Calculated properties

[LAK] Na₂Rb₃SiP₃ (Ibam): heat of formation = -0.53 eV/atom
[r²SCAN+U] NiYBaO₄ (P2₁/c): heat of formation = -2.54 eV/atom
[r²SCAN+rVV10] Mg₅Se₃ (P3̄m1): heat of formation = -0.89 eV/atom
[DFT-r2SCAN] LaVAl2 (P-1): heat of formation = -0.35 eV/atom
[DFT-r2SCAN] Ca3ScAlSb4 (Pnma): heat of formation = -1.00 eV/atom
[r²SCAN+rVV10] Pb₆Se₅ (C2/m): heat of formation = -0.50 eV/atom
[DFT-r2SCAN] BiLi₅O (P4/nmm): heat of formation = -0.89 eV/atom
[r²SCAN+U+rVV10] WSnCoO₆ (Pbcn): heat of formation = -1.89 eV/atom
[r²SCAN+U] NiSr₄O₅ (Pmmn): heat of formation = -2.65 eV/atom
[r²SCAN+rVV10] wurtzite-stannite SnMgCu₂S₄: heat of formation = -0.73 eV/atom
[DFT-r2SCAN] Ir₂Os₆NbTa (C2): heat of formation = -0.21 eV/atom
[DFT-r2SCAN] NaCoH4 (Cmcm): heat of formation = -0.08 eV/atom